| Compound | Symmetry | System | Theory | Average outward displacement of the defect's nearest neighbors [Å] | Largest displacement magnitude among host-lattice atoms [Å] |
|---|---|---|---|---|---|
| yttrium orthotantalate (YTaO₄) | P2₁ | neutral yttrium vacancy, supercell size: 24 atoms | GGA-PBE | 0.200 | 0.932 |
| Cu5 Pt1 | Cmmm | neutral platinum vacancy, supercell size: 36 atoms | r²SCAN | -0.055 | 0.073 |